Simulation summary

Q: What does r2SCAN ΔSCF on r2SCAN+rVV10 geometries give for a surface Ru atom (bonded to H and 9 Ru, and to Cl of the adsorbate; 0.1 Å above the adsorbate-free surface's top heavy atom) beside the adsorbed product of the step SiH2Cl* → SiH2* + Cl* (earlier: SiH2Cl2 dissociates at its bond to Cl) on uncovered (0001) face of ruthenium (adsorbed at an areal density of 0.99/nm²) (remark: its lab check passed, but had no case like this; two H had left the Si atom beforehand, which the equation doesn't show; the product may have lower forms)?
A: The binding energy of the Ru 3d5/2 photoemission line (zero at the Fermi level, calibrated using one measured line) is 279.80 eV, the Ru 3d5/2 BE shift from the substrate signal is -0.20 eV, the initial-state contribution to the Ru 3d5/2 core-level shift relative to the substrate peak is -0.14 eV and the Ru 3d5/2 final-state shift vs. the substrate line is -0.06 eV.

Task: estimate the rev-vdW-DF2 result for the breakup of the adsorbed Rh(hfac)(CO) complex into surface-bound Rh(CO) and hfac fragments on the rhodium (211) surface (hfac: hexafluoroacetylacetonate) (remark: this method missed its lab check).
Answer: activation energy (Ea) relative to the adsorbed reactant state 0.83 eV

Task: estimate the BEEF-vdW on rescaled rev-vdW-DF2 geometries result for substitutional W at the Rh site 4.3 Å below the Al/Rh-terminated RhAl(110) surface (remark: the same calculation in rev-vdW-DF2 missed its lab check on pure metals).
Answer: substitutional formation energy E_form (W supplied by solid tungsten, Rh removed to solid rhodium) 3.38 eV

Task: estimate the transition-state theory with Eckart tunneling on PBE0-D3(BJ)//ωB97X-D3(BJ) result for the oxidative addition reaction RhCl3 + H2 → RhH2Cl3 in the gas phase (remark: the same calculation in ωB97M-V missed its lab check on rates; a ground state's spin is unsure; one step's saddle wasn't found in DFT; a far lower saddle may exist; may be far slower at low pressure; another path may be far faster).
Answer: common logarithm of the high-pressure limiting rate coefficient in cm³ molecule⁻¹ s⁻¹ at 100 °C -12.4, common logarithm of the high-pressure limiting rate coefficient in cm³ molecule⁻¹ s⁻¹ at 200 °C -12.3, common logarithm of the high-pressure limiting rate coefficient in cm³ molecule⁻¹ s⁻¹ at 300 °C -12.1 and common logarithm of the high-pressure limiting rate coefficient in cm³ molecule⁻¹ s⁻¹ at 400 °C -12.0

Task: estimate the r2SCAN+rVV10 result for a single C atom on free-standing single-layer 1H-WS2 with a monovacancy in the upper S plane (where it lands from above).
Answer: harmonic wavenumber ν̃ of the highest-frequency guest mode (rigid membrane) 660 1/cm, 2nd highest guest harmonic frequency in the rigid-sheet approximation 647 1/cm and 3rd highest harmonic wavenumber of the guest with the sheet frozen 613 1/cm

Task: estimate the DD-PBE0 on HSE06 geometries result for a vacancy of N in Si2N2O (space group Cmc21) (charge +2, spin 1/2, about C1 symmetry, nucleus: Si with 1 O at 1.59 Å and 2 N at 1.69 to 1.70 Å, with the most spin) (remark: this charge is never the stable one).
Answer: spin density integrated over the atom's Voronoi cell 0.361 electrons

Task: estimate the one-shot HSE06 on r2SCAN+rVV10 orbitals and geometries result for a free-standing (111) film of 3 cation layers cut from monoclinic (P21/c) HfO2 (with 4 × (O replaced by 2 F) on each face per 49 Å² cell) (remark: not checked against measurements).
Answer: surface energy per unit area (mean of both faces, relative to the crystal and free HF and H2O at 0 K) -0.65 J/m^2, ΔE vs. bulk m-phase (P21/c) and free HF and H2O at 0 K -328.5 meV per cation, substitution energy per O replaced with 2 F, relative to the clean slab, with HF as reactant and H2O as by-product (negative if exothermic) -1.504 eV and ionization energy shift with respect to the bare film (referenced to the bulk band edge, average of both faces) 2.37 eV

Q: What does rev-vdW-DF2//r2SCAN+rVV10 give for the reaction Si-H* + Ru(PhEt)(Et-chd) → Si-Ru(PhEt)(Et-chd·H)* (Ru(PhEt)(Et-chd) = (1-ethyl-1,4-cyclohexadiene)(ethylbenzene)ruthenium) on silicon (100) surface, 2×1 dimer reconstruction, with one hydrogen atom on each dimer atom (supercell area of 1.18 nm²) (remark: not checked against measurements)?
A: The reaction energy from the separated reactants to the adsorbed products, with the surface annealed is -0.84 eV.